Computed values

Within PBEsol ΔSCF on r²SCAN+rVV10 geometries, a surface Al atom (bonded to 6 Al, and to Cl of the adsorbate; 0.3 Å above the adsorbate-free surface's top heavy atom; one of 4 alike) beside intact adsorbed MoCl5 on bare Al(111) (coverage 0.91 per nm²) (remark: its lab check passed, but had no case like this; may be in another magnetic state) is found to have a binding energy of the Al 2p3/2 photoemission line (zero at the Fermi level, calibrated using one measured line) of 72.99 eV and an Al 2p3/2 relative binding energy (substrate line set to zero) of 0.34 eV. Within HSE06 ΔSCF on r²SCAN+rVV10 geometries, a surface Al atom (bonded to 3 N and F; 1.8 Å below the adsorbate-free surface's top heavy atom; one of 2 alike) beside intact adsorbed H2S on AlN(0001) with 3/4 ML of F (1 ML = one per top-layer Al atom) (areal coverage of 1.00 per square nanometer) (remark: its lab check passed, but had no case like this; the slab has an unscreened polarization field; the slab's own field lowers the top's lines by roughly 0.55 eV against the substrate's; its calibration, in a metal, may not carry over; a bond of the surface opens) is found to have an Al 2p3/2 core ionization energy (relative to the vacuum level of the surface with no adsorbate, calibrated using one experimental peak) of 80.99 eV. Within r²SCAN ΔSCF on r²SCAN+rVV10 geometries, a surface Al atom (bonded to F and 4 O, and to Cl of the adsorbate; 1.9 Å below the adsorbate-free surface's top heavy atom) beside intact adsorbed SiHCl3 on am-Al2O3 with a surface F concentration of 7.2 at./nm² (areal coverage of 0.90 per square nanometer) (remark: its lab check passed, but had no case like this; one small patch, and a learned potential made the glass; the surface is metastable, as it has a lower form; its calibration, in a metal, may not carry over; at best metastable, as a reacted form is lower) is found to have an Al 2p3/2 core ionization energy (relative to the vacuum level of the surface with no adsorbate, calibrated using one experimental peak) of 81.93 eV. An Al atom (bonded to 3 C, and to O of the surface) of intact adsorbed AlMe3 on NH2-, OH- and NH-terminated amorphous Si2N2O (1.7, 3.4 and 3.4 per nm², respectively) (areal coverage of 0.85 per square nanometer) was studied in HSE06 ΔSCF on r²SCAN+rVV10 geometries (remark: its lab check passed, but had no case like this; one small patch, and a learned potential made the glass; the surface is metastable, as it has a lower form; its calibration, in a metal, may not carry over), where its Al 2p3/2 core ionization energy (relative to the vacuum level of the surface with no adsorbate, calibrated using one experimental peak) equals 77.11 eV. Within r²SCAN ΔSCF on r²SCAN+rVV10 geometries, an Al atom (in C4H10AlO; bonded to O and C, and to 2 O of the surface) of the adsorbed product of the step O-H* + AlMe2(OiPr) → O-AlMe(OiPr)* + CH4 on hydroxylated m-HfO2(-111) surface with terminal OH, bridging OH and H2O coverages of 2.3, 2.3 and 2.3 nm⁻² (areal coverage of 0.76 per square nanometer) (remark: its lab check passed, but had no case like this; its calibration, in a metal, may not carry over; the product may have lower forms) is found to have an Al 2p3/2 core ionization energy (relative to the vacuum level of the surface with no adsorbate, calibrated using one experimental peak) of 78.83 eV. Within PBEsol ΔSCF on r²SCAN+rVV10 geometries, an Al atom (in C2H5Al; bonded to 2 C, and to 2 Ta of the surface) of reacted AlMe3 (split into C2H5Al (on Ta), H (on Ta) and CH3 (on Ta)) on pristine Ta(110) (areal coverage of 0.81 per square nanometer) (remark: its lab check passed, but had no case like this; its calibration, in a metal, may not carry over; other products may be lower) is found to have a binding energy of the Al 2p3/2 photoemission line (zero at the Fermi level, calibrated using one measured line) of 72.42 eV. An Al atom (in C2H6Al; bonded to 2 C, and to 4 W of the surface) of the adsorbed product of the step AlHMe2 → AlMe2* + H* on pristine W(110) (areal coverage of 0.88 per square nanometer) was studied in RPBE ΔSCF on r²SCAN+rVV10 geometries (remark: its lab check passed, but had no case like this; its calibration, in a metal, may not carry over; the product may have lower forms), where its binding energy of the Al 2p3/2 photoemission line (zero at the Fermi level, calibrated using one measured line) equals 72.31 eV. An Al atom (in C4H10AlO; bonded to O and C, and to 2 O of the surface) of the adsorbed product of the step O-H* + AlMe2(OiPr) → O-AlMe(OiPr)* + CH4 on hydroxylated hexagonal La2O3(0001), with 10.0 OH per nm² (coverage 0.83 per nm²) was studied in r²SCAN ΔSCF on r²SCAN+rVV10 geometries (remark: its lab check passed, but had no case like this; one of several forms of this termination; the surface is metastable, as it has a lower form; its calibration, in a metal, may not carry over; the product may have lower forms; a little less sure, as it converged slowly), where its Al 2p3/2 core ionization energy (relative to the vacuum level of the surface with no adsorbate, calibrated using one experimental peak) equals 76.80 eV. Within RPBE ΔSCF on r²SCAN+rVV10 geometries, a surface Al atom (bonded to 6 Ni and 2 Al, and to Cl of the adsorbate; 0.1 Å above the adsorbate-free surface's top heavy atom) beside intact adsorbed WOCl4 on NiAl(110) (clean surface) (areal coverage of 1.08 per square nanometer) (remark: its lab check passed, but had no case like this; partly dissociated, with a bond stretched by over 18%; its calibration, in a metal, may not carry over) is found to have a binding energy of the Al 2p3/2 photoemission line (zero at the Fermi level, calibrated using one measured line) of 72.84 eV.